formula	space group	case	theory	remark	result
MnFe4	I4/mmm	-2% biaxial strain in the (001) plane	PBE	doubtful	lattice constant a 2.397 Å; lattice constant c 18.14 Å; density 8.867 g/cm³; mean distance to the nearest neighbour 2.393 Å; shortest distance from Mn to its first shell of neighbours 2.397 Å; longest distance from Mn to its first shell of neighbours 2.493 Å
Cu2WS2Se2	P2	+1.5% uniaxial deformation along [010]	B3LYP	-	computed smallest direct gap 2.711 eV
HfZr2TiO8	Cm	-1.2% uniaxial deformation along [100]	r2SCAN	-	lattice constant a 10.95 Å; lattice constant b 3.970 Å; lattice constant c 7.909 Å; density 5.515 g/cm³; mean distance to the nearest neighbour 2.009 Å; shortest distance from Ti to its first shell of neighbours 1.932 Å
Ga2Al2SbAs3	Cm	+2.25% biaxial strain in (010), no Poisson relaxation	MACE-MPA-0 (machine-learned potential)	-	energy relative to the unstrained cell 11.09 meV/atom; mean in-plane stress, positive in tension 3.000 GPa